Computed values

tetragonal Sc₅GaTe₄ in #87
functional: GGA-PBEsol
K0: 69 GPa